Calculated properties

Within DFT (r2SCAN), AgCuNp2O8 (P-1, no. 2) is found to have a ΔHf of -2.11 eV per atom.
Within r2SCAN+rVV10, K2PbZn2S4 (C2/m, no. 12) is found to have a hole effective mass along [010] of 0.61 m0, a hole effective mass at 10° from the c axis of 0.95 m0 and a hole effective mass at 10° from the a* axis of 6.6 m0.
Ba2Pd3As3 (Immm, no. 71) was studied in DFT (r2SCAN), where its mean Bader atomic volume of barium equals 25.1 Å^3, its mean Bader atomic volume of palladium equals 21.3 Å^3 and its mean Bader atomic volume of arsenic equals 22.8 Å^3.
RaLaCoIrO6 (P1, no. 1) was studied in r2SCAN+U, where its cell volume per atom equals 13.1 Å^3/atom.